Within PBEsol, intermetallic PtNi6Au in #123 (-1.5% biaxial strain in the (001) plane) is found to have a magnetization M of 0.5 μB/atom. D03 GaMn3 (+3% biaxial strain in the (111) plane) was studied in LDA, where its magnetization M equals 0.0 μB/atom. In the lab, GaMn3 (cubic D0_3, Fm-3m) shows a saturation moment per atom of 0.133 μB (film, 300 K, on V-buffered MgO, possible atomic disorder).